Formula  Symmetry  Case  Functional  Remark  Result
GaN  F-43m, cubic  shear displacement of 1/2[1-10] across the (111) slip plane, slip between the closely spaced atomic planes (glide set)  LDA on r²SCAN geometries  not checked against measurements  unstable stacking fault energy γ_usf with relaxation only normal to the slip plane 6843 mJ/m²
Ge  Fd-3m, cubic  shear displacement of 1/2[1-10] across the (111) slip plane, shuffle set, 3% compressive strain normal to the slip plane, including work against the constant normal stress  DFT (r2SCAN)  not checked against measurements  γus (normal and lateral relaxation) 1463 mJ/m²; fractional slip displacement at the energy maximum, with lateral as well as normal relaxation 0.5
Si  P63/mmc  slip by 1/3[-1-123] on (11-22), between atomic planes 1.23 Å apart  HSE06 on r²SCAN geometries  not checked against measurements; the cell has little or no gap  unstable stacking fault energy γ_usf with relaxation only normal to the slip plane 2597 mJ/m²
GaAs  F-43m  slip by 1/2[1-10] on (111), in the shuffle set, under 3% tensile strain along the plane's normal, counting the work against that constant stress  LDA on r²SCAN geometries  not checked against measurements  unstable stacking fault energy γ_usf with relaxation only normal to the slip plane 1179 mJ/m²
ZrSi2  Cmcm  slip by [10-1] on (010), between atomic planes 1.54 Å apart, axes c < a < b  RPBE on r²SCAN geometries  not checked against measurements  unstable stacking fault energy γ_usf with relaxation only normal to the slip plane 1511 mJ/m²
CuPd  Pm-3m, cubic  [001](110) slip  LDA on r²SCAN geometries  not checked against measurements  unstable stacking fault energy γ_usf with relaxation only normal to the slip plane 1116 mJ/m²
Zr  P63/mmc  slip by 1/3[2-1-10] on (0001)  RPBE on r²SCAN geometries  not checked against measurements; the true top may lie between two points  γus (normal and lateral relaxation) 288 mJ/m²
BeSe  F-43m, cubic  shear displacement of 1/2[1-10] across the (111) slip plane, shuffle-set slip  DFT (r2SCAN)  not checked against measurements  unstable stacking fault energy γ_usf with relaxation only normal to the slip plane 1443 mJ/m²; position of the unstable stacking fault as a fraction of the slip vector (normal relaxation only) 0.5; peak restoring shear stress from the GSFE curve, normal-only relaxation 13.07 GPa